According to DFT-LDA, B1 ZrN (remark: without LO-TO splitting) has a highest optical phonon frequency at Γ of 512 cm^-1. At the GGA-PBEsol level, HgCdSTe (P3m1) (keeping the HgZnSTe lattice) (remark: without LO-TO splitting) shows a highest optical phonon frequency at Γ of 300 cm^-1. According to PET-MAD-S 1.6 (machine-learned potential), Y3ScP4 (Pm-3m) (remark: without LO-TO splitting) has a highest optical phonon frequency at Γ of 289 cm^-1. According to PBEsol+D3, Li2CdSnS4 (I-42m) (remark: without LO-TO splitting) has a highest optical phonon frequency at Γ of 441 cm^-1. According to GGA-PBE, TiSi2O6 (C2) ((001)-plane biaxial strain: +0.75%) (remark: without LO-TO splitting) has a highest optical phonon frequency at Γ of 1089 cm^-1. According to GGA-PBEsol, YNbO4 (P-4m2) (remark: without LO-TO splitting) has a highest optical phonon frequency at Γ of 648 cm^-1. Experimentally, YNbO4 (M fergusonite (monoclinic), C2/c) has a highest zone-centre phonon of 815 cm⁻¹ (powder, Raman-active modes only, Raman spectroscopy). According to GGA-PBEsol, In2AuSb (F-43m) (remark: without LO-TO splitting) has a highest optical phonon frequency at Γ of 102 cm^-1. According to r²SCAN, Ba2AgSb (Fm-3m) ((110)-plane biaxial strain: +1%) (remark: without LO-TO splitting) has a highest optical phonon frequency at Γ of 92 cm^-1.